Simulation summary

K₃NO₃ (I4cm) by DFT (r2SCAN) => calculated largest energy gap near the Fermi level 2.338 eV, calculated gap between the highest occupied and lowest unoccupied levels 0.320 eV